Formula & Space group & System & Functional & Remark & Result \\
\hline
rhombohedral AgMg$_{5}$ & R32, #155 & - & DFT (PBEsol) & doubtful & near-Fermi-level density of states (DOS, window half-width ≈ 0.2 eV) 0.292 states/eV per atom \\
trigonal BGaP$_{2}$ & P3m1, #156 & - & PBE+D3(BJ) & - & lowest zone-center optical phonon frequency (negative if imaginary) 110.9 cm^-1 \\
rhombohedral Al$_{2}$BaHfO$_{6}$ & R32, #155 & - & RPBE & - & harmonic average of the effective mass of holes over crystal directions 1.101 m_e \\
rhombohedral ordered Mg$_{0.5}$Cd$_{0.5}$SnO$_{3}$ & R3, #146 & (10-10) in-plane biaxial strain of +1.5%, no out-of-plane cell relaxation & PBEsol+D3 & - & theoretical E$_{g}$ 1.50 eV \\
tetragonal Cl$_{6}$CsKSn & P4$_{2}$/mmc, #131 & - & DFT (PBEsol) & - & mass per unit volume 3.200 g/cm^3; average nearest-neighbor distance ⟨d$_{NN}$⟩ 2.698 angstrom; lattice constant a 7.189 angstrom; unit-cell edge length c 10.11 angstrom \\
tetragonal lutetium nickel borocarbide & I4/mmm, #139 & (110) in-plane biaxial strain of +1%, no out-of-plane cell relaxation & DFT (PBE) & - & average nearest-neighbor distance ⟨d$_{NN}$⟩ 1.859 angstrom; shortest C nearest-neighbour distance 1.499 angstrom; maximum first-shell bond length around carbon 1.499 angstrom \\
WSi & P-6m2 & - & PET-OMat-S (machine-learned potential) & without LO-TO splitting & highest optical phonon frequency at Γ 400 cm^-1 \\
ScVW & Imma & - & PET-OMat-S (machine-learned potential) & - & average volume per atom 17.7 A^3/atom \\
Li2Pd3SSe8 & R-3m & - & DFT (r2SCAN) & doubtful: it includes the strain energy of another functional's geometry & formation energy per atom -0.35 eV atom⁻¹ \\
WMoO6 & P4/nmm & - & PET-OMat-S (machine-learned potential) & - & lowest zone-center optical phonon frequency (negative if imaginary) -116.1 cm^-1 \\
trigonal Cd$_{3}$S$_{2}$Se & P3m1, #156 & - & PET-OMAD-S (machine-learned potential) & - & formation energy per atom -0.60 eV atom⁻¹ \\
ordered Sn$_{3}$Mg$_{0.5}$Zn$_{0.5}$O$_{4}$ & - & 2D slab & DFT (PBEsol) & - & theoretical E$_{g}$ 2.64 eV \\